HSE06 hybrid DFT gives MgSnP2O8 (space group C2/m) a computed E_gap of 4.93 eV.
optB86b-vdW gives the PtRh2Ru(100) surface (space group No. 139) (t_film = 3.8 Å) a DOS within ~0.2 eV of E_F of 1.919 states/eV per atom.
r2SCAN meta-GGA gives WZrN2 (space group No. 187) a DOS within ~0.4 eV of E_F of 0.361 states/eV per atom.
SOGGA gives Sn3In3Ni5Rh (space group No. 25) a DOS within ~0.4 eV of E_F of 0.507 states/eV per atom.
DFT (PBEsol) gives Ba2CaRuO6 (space group I4/m) (remark: not the ground state) an elastic tensor component C13 of 76.10 GPa, an elastic tensor component C33 of 216.2 GPa, an elastic tensor component C44 of 20.09 GPa, a largest atomic spin magnetic moment of 1.005 Bohr magnetons and a Hill-averaged Poisson ratio of 0.349.
DFT (PBEsol) predicts that the (001) surface of NiCu2Sn4 (space group C2/m) (5.1 Å film) has an E_surf of 0.72 J/m2.
HSE06 hybrid DFT gives the Vac_O⁰ defect (2-fold site) in strontium pyroniobate (Sr2Nb2O7) (space group No. 12) (33-atom supercell) an average outward displacement of the defect's nearest neighbors of -0.336 angstrom and a maximum change in position of a host atom of 0.395 angstrom.
MGGAC predicts that AlAg (space group No. 166) has a DOS within ~0.4 eV of E_F of 0.247 states/eV per atom.
HSE06 hybrid DFT gives the (10-10) surface of Mg3CuAl3Ge2 (space group P-62m) (5.8 Å film) (remark: doubtful) a WF of 4.23 eV.
SCAN gives the Vac_Na⁰ defect in Li4NaNBr2 (space group No. 166) (32-atom simulation cell, with respect to the elemental phases) (remark: doubtful: it includes the strain energy of another functional's geometry) an E_form of 1.62 eV.
DFT (PBEsol) gives the Vac_Ge⁰ defect (site 8 of 12) in Ge6C (space group No. 160) (42-atom simulation cell, C-rich chemical potentials) an E_form of 1.90 eV.
r2SCAN meta-GGA predicts that Ge substituting for Pt in fluorite-type PtSn2 (space group Fm-3m) (1 in 8) (remark: doubtful) has a DOS within ~0.4 eV of E_F of 0.420 states/eV per atom.
MS2 predicts that MoV (space group No. 221) has a DOS within ~0.4 eV of E_F of 0.869 states/eV per atom.
MACE-MPA-0+D3(BJ) (machine-learned potential) gives H2HgNCl (space group No. 51) an average volume per atom of 15.7 Å3/atom.
HISS predicts that the Ca6O5F(010) surface (space group No. 12) (t_film = 5.1 Å) has a DOS within ~0.2 eV of E_F of 0.275 states/eV per atom.
DFT (PBEsol) gives diplatinum silicide (Pt2Si) (space group No. 189) an a of 6.489 angstrom and a lattice parameter c of 3.545 angstrom. In the lab, Pt2Si (P-62m) shows a = 6.44, c = 3.573 Å (Fe2P type).